Calculated properties

HSE06 predicts that a Ge dangling bond (backed by three Ge) near the interface of GeO2 on Ge(001) (model 2) (0.0 Å into the Ge from interface 2) (remark: one site in one model; this method failed its lab check on Si and SiC) has a Fermi energy relative to the Ge VBM at which charge states 0 and -1 are equally stable of 0.02 eV. HISS predicts that a Ge dangling bond (backed by three Ge) with N in place of the Ge near the interface of Al2O3 on Ge(001) (0.3 Å into the Ge from interface 1, the upper (001) face of Ge against Al2O3) (remark: one site in one model; the same calculation in HSE06 missed its lab check) has a Fermi energy relative to the Ge VBM at which charge states 0 and -1 are equally stable of 0.91 eV. TASK gives a Ge dangling bond (backed by two Ge and one O) with P in place of the Ge near the interface of HfO2 on Ge(001) (0.3 Å deep in Ge, interface 2, bottom Ge(001)/HfO<sub>2</sub> interface) (remark: one site in one model; a metastable level in HSE06; includes a wider rearrangement of the stack; the same calculation in HSE06 missed its lab check) a Fermi energy relative to the Ge VBM at which charge states -1 and -2 are equally stable of 0.09 eV. TASK gives a Ge dangling bond (backed by two Ge and one O) near the interface of SiO2 on Ge(001) (0.6 Å into the Ge from interface 1) (remark: one site in one model; one charge is only metastable; the same calculation in HSE06 failed its lab check on Si and SiC) a Fermi energy relative to the Ge VBM at which charge states +1 and 0 are equally stable of -0.24 eV, a Fermi energy relative to the Ge VBM at which charge states +1 and -1 are equally stable of -0.16 eV and a Fermi energy relative to the Ge VBM at which charge states 0 and -1 are equally stable of -0.08 eV.